{"compound": "TaRe2Mo2P5", "space_group": "Amm2, no. 38", "system": "under 7.5 GPa pressure", "method": "DFT (PBEsol)", "computed band gap [eV]": 0.0}
{"compound": "Ga2AlP3", "space_group": "I-4m2", "system": "on the lattice of Ga2AlAs3", "method": "DFT (PBEsol)", "computed band gap [eV]": 1.2}